Calculated properties

Calculations on CuPtHf2 (P21/m) with r²SCAN yield a Hf 5d orbital occupancy per atom of 3.1, a barycentre of the filled part of the Hf 5d band referenced to the Fermi energy of -2.70 eV, a Pt 5d orbital occupancy per atom of 8.8, a barycentre of the filled part of the Pt 5d band referenced to the Fermi energy of -4.54 eV, a Cu 3d orbital occupancy per atom of 9.6 and a barycentre of the filled part of the Cu 3d band referenced to the Fermi energy of -3.70 eV.
With r²SCAN, we obtain for FeDy2C4 (Ibam) a ρλ product along the least favorable axis of 641 ×10⁻¹⁶ Ω m².